First-principles data

calcium lanthanum fluoride (Ca₇LaF₁₆) [#225], (111) surface plane; r²SCAN (remark: may be polar); surface energy 0.45 J/m2
(120) intermetallic ZrBi₂ surface [#58]; r²SCAN; surface energy 0.78 J/m2